a-InGaZnO₄ (cooling rate 270 K/ps), Ga atom (bonded to 5 O; 3.78 Å from the defect) at an O vacancy holding one H (charge +1; as H on metal; the missing O was bonded to 2 In and 2 Ga; nearest metals Ga at 1.9 Å, In at 2.2 Å, Ga at 2.6 Å, In at 2.8 Å and In at 3.5 Å) by r2SCAN meta-GGA (remark: not checked against measurements; a learned potential made the glass; without the cell's charged background, about 0.2 eV higher per unit of positive charge; with the core hole its sign may differ) -> Ga 1s binding energy shift in the initial-state approximation, relative to the Ga mean in the pristine film -0.14 eV, initial-state chemical shift of the Ga 1s XPS binding energy from the same atom's defect-free value -0.28 eV
clean Ru(0001), reaction NMe2* → NMe* + CH3* (ligand's decomposition on a metal; following HNMe2 → NMe2* + H), surface cell area 1.01 nm² by RPBE//r²SCAN+rVV10 (remark: not checked against measurements) -> reaction energy -0.79 eV, reaction energy to the product at the most stable site found -0.92 eV
N on O's site in amorphous In-Ga-Zn oxide (In:Ga:Zn = 2:1:3), at an O site originally bonded to Zn at 1.89 Å, In at 2.05 Å, In at 2.12 Å, Fermi level at the conduction band minimum, against ½N2 and ½O2 by r2SCAN meta-GGA (remark: a learned potential made the glass; not checked against measurements, and a related check on crystals missed; a single hole may be bound too weakly; one site in one model) -> charged-state formation energy (q = 0) 4.59 eV
am-SiO₂ with a surface OH concentration of 4.1 per nm², C atom (in a molecule with no bond to the surface; bonded to 2 H, N and C; one of 2 alike) of intact adsorbed trimethyl(pyrrolidino)silane, areal coverage of 0.69 per square nanometer by HSE06 ΔSCF on r²SCAN+rVV10 geometries (remark: not checked against measurements; one small patch, and a learned potential made the glass; the surface is metastable, as it has a lower form; at best metastable, as a reacted form is lower) -> core-level C 1s binding-energy shift (relative to C bonded to 2 H, N and C in gaseous SiMe3(NC4H8)) 0.06 eV
F on O's site in amorphous In-Zn oxide (In:Zn = 2:1), at an O site originally bonded to Zn at 1.90 Å, In at 2.05 Å, In at 2.08 Å, Fermi level at the conduction band minimum, against ½F2 and ½O2 by HISS (remark: a learned potential made the glass; not checked against measurements; one site in one model) -> charged-state formation energy (q = +1) -1.04 eV
AuAl (P21/m), interstitial Al, cell with β = 92° by RPBE + dilute-defect thermodynamics (remark: not checked against measurements) -> effective E_f of the defect in stoichiometric material at low T 1.73 eV
Ti-doped tetragonal Hf₀.₅Zr₀.₅O₂ (P42/nmc) with 6.25% of the cation sites substituted, polar-phase (111) in-plane lattice, ε_∥ = -2%, this phase in its lowest-energy epitaxial orientation, single quasirandom Hf₁₅Zr₁₅Ti₂O₆₄ supercell by r2SCAN meta-GGA (remark: not checked against measurements; the tetragonal cell is distorted, and is tetragonal only on average) -> mean electronic dielectric constant 4.86
dissociative electron capture by gaseous ZrF₄(OH₂) to form the ZrF₄⁻ anion and neutral H₂O by r²SCAN-D4//ωB97X-D3(BJ) (remark: not checked against measurements) -> thermochemical onset at 0 K 0.12 eV
parkerite-type Ni₃Bi₂S₂, r2SCAN-optimized geometry, lattice parameters a > b > c by r²SCAN with spin–orbit coupling -> ρ_0λ from the directionally averaged conductivity in the constant-mean-free-path approximation 24.0 ×10⁻¹⁶ Ω m²
amorphous Si3N4 with 4.3 NH2 and 4.3 NH per nm², reaction Hacac → acac* + H* (by O-H scission, opening one of the surface's Si-N bonds; Hacac = acetylacetone (enol)), 1.16 nm² cell, gas at 10 Pa by transition-state theory on optB88-vdW//r²SCAN+rVV10 (remark: r2SCAN+rVV10 missed its lab check on sticking probabilities; its edge-sharing tetrahedra may be unusually reactive; one patch of a glass that a learned potential made; the slab has a lower form; with estimated vibrations) -> common logarithm of the forward reaction rate coefficient (per second, from the adsorbed state) at 250 °C 8.0
gaseous RuI(CO)4, name: tetracarbonyliodoruthenium by ωB97M-V without VV10//ωB97X-D3(BJ) -> total dipole moment 3.12 D
amorphous In-Ga-Zn oxide (In:Ga:Zn = 1:3:6), O atom (bonded to 2 Ga and 1 Zn; 2.25 Å from the defect) at interstitial H (charge -1; as a hydroxyl; nearest metals Zn at 2.5 Å, Zn at 2.6 Å, In at 2.7 Å, Ga at 3.0 Å and Zn at 3.0 Å) by r2SCAN meta-GGA (remark: not checked against measurements; a learned potential made the glass; it may ionize in a larger cell; metals trap two of the electrons, and in HSE06 such forms are almost never as stable as charge +1; includes a lasting rearrangement of the glass; without the cell's charged background, about 0.2 eV higher per unit of positive charge; with the core hole its sign may differ) -> O 1s binding energy shift in the initial-state approximation, relative to the O mean in the pristine film 0.07 eV, initial-state chemical shift of the O 1s XPS binding energy from the same atom's defect-free value 0.14 eV
hydroxylated α-Al₂O₃(0001) (15.3 bridging OH/nm²), B atom (in BCl2; bonded to 2 Cl, and to O of the surface) of the adsorbed product of the step O-H* + BCl3 → O-BCl2* + HCl, areal coverage of 0.73 per square nanometer by r²SCAN+rVV10 (remark: the product may have lower forms) -> B-Cl bond length (min) 1.80 angstrom, maximum bond distance r_max(B–Cl) 1.81 angstrom, bond length between adsorbate B and surface O 1.30 angstrom, z coordinate relative to the highest non-hydrogen atom of the slab without adsorbate 1.6 angstrom
4H-SiC (P63mc), interstitial Ir, net spin 1 μB at charge +2 and 0 μB at charge +1, in a metastable form at charge +1 by DD-r²SCAN (remark: one charge is never the lowest (negative U); a lower electronic state was found; such values missed their lab check) -> emission FWHM at 0 K for electron capture in charge state +2 0.31 eV, PL band width W(0 K) for hole capture by the +1 state 0.35 eV
the aqueous cleavage of the Si-N bond of Si(NH2)3-N(SiH3)2 (a cluster model of silicon nitride) by HCl, 3 further explicit waters, etchant at 1 mol/L, its parts already together, direct path with no adduct by ωB97M-V/C-PCM//B3LYP-D4 (remark: this method missed its lab check; the change with temperature is unreliable; probably overstates the barrier, as another protonated group would leave first; ωB97M-V's Si-N barriers are far below those from measured etch rates) -> log₁₀(k_TST/s⁻¹) per bond (80 °C, [preassociated etchant] = 1 M) -12.8
gaseous HfI(NMe2), name: (dimethylamido)iodohafnium by B2GP-PLYP-D3(BJ)//ωB97X-D3(BJ) (remark: not checked against measurements; probably a little low, as the bonds to iodine come out too short) -> vertical electron affinity EA_v 0.54 eV